formula & space group & system & method & result \\
\hline
TaKOF$_4$ & Immm, orthorhombic & - & DFT (r2SCAN) & magnetic moment 0.00 μB per atom \\
AgGe$_2$SbTe$_4$ & R3m, rhombohedral & - & r2SCAN+rVV10 & density 6.74 g/cc; cohesive energy per atom 3.07 eV atom⁻¹ \\
BiKTeS & R3m, rhombohedral & - & vdW-DF3-opt2 & ΔH$_f$ -0.74 eV atom⁻¹ \\
MoAsTe$_2$ & P$\bar{3}$m1, trigonal & - & rev-vdW-DF2 & magnetic moment 0.00 μB per atom \\
Si$_3$P$_5$ & Pm$\bar{3}$m, cubic & - & DFT-PBEsol & density 3.35 g/cc; total DOS at the Fermi energy 0.32 per eV per atom \\
OsMoB$_4$ & Pmma, orthorhombic & - & DFT (r2SCAN) & density 9.95 g/cc; cohesive energy per atom 6.80 eV atom⁻¹; total DOS at the Fermi energy 0.168 per eV per atom \\
In$_2$SrP$_2$ & R$\bar{3}$m, rhombohedral & - & DFT (r2SCAN) & density 4.77 g/cc; energy above the convex hull of competing phases -69 meV per atom \\
Chevrel-phase Mo$_3$Li$_2$S$_4$ & - & - & B3LYP & calculated minimum direct energy gap 2.75 eV; density 4.60 g/cc \\
Al$_2$SrSi & Cmcm, orthorhombic & - & r2SCAN+rVV10 & V/N 22.2 Å³/atom \\
Pb$_3$BaSe$_4$ & Pm$\bar{3}$m, cubic & - & r2SCAN+rVV10 & V/N 30.8 Å³/atom \\
RhSr$_2$LiH$_6$ & P4/mmm, tetragonal & - & DFT-PBEsol & V/N 10.7 Å³/atom \\
rhombohedral perovskite AlBiO$_3$ & - & - & hybrid DFT (HSE06) & calculated band-gap energy 4.14 eV \\
SrSb$_2$S$_4$ & R$\bar{3}$m, rhombohedral & - & hybrid DFT (HSE06) & calculated minimum direct energy gap 1.42 eV; calculated band gap in the presence of spin-orbit coupling 1.34 eV \\
HfBa$_2$SbO$_6$ & R3m, rhombohedral & - & r2SCAN with independent particles and HSE06's gap & ε$_∞$ (IPA) 4.50; ν$_d$ 16.1; difference in optical absorption threshold between polarizations 0.00 eV; α at λ = 589 nm 0.00 per μm \\
Na2Zn2O3 & C2/m & temperature: 300 & DFT (r2SCAN) & max. principal κ$_L$ (300 K, BTE, r2SCAN) 6.13 W/(m·K); lattice thermal conductivity along the least conductive direction at 300 K (r2SCAN) 3.26 W/(m·K); r2SCAN anisotropy ratio (max/min) of the lattice thermal conductivity κ$_L$ at 300 K 1.9; isotropic average of the lattice thermal conductivity tensor at 300 K without isotopic disorder (phonon Boltzmann equation, r2SCAN meta-GGA) 4.98 W/(m·K); mean fractional phonon linewidth ⟨Γ/ω⟩ at T = 300 K from r²SCAN 3.4 %; proportion of heat-carrying phonon scattering due to four-phonon interactions in an r2SCAN BTE calculation at 300 K 9 % \\
Ni$_2$SrSi & Pmmn, orthorhombic & - & r2SCAN+rVV10 & density 5.34 g/cc; energy above the convex hull of competing phases -46 meV per atom; cohesive energy per atom 4.64 eV atom⁻¹; total DOS at the Fermi energy 0.31 per eV per atom \\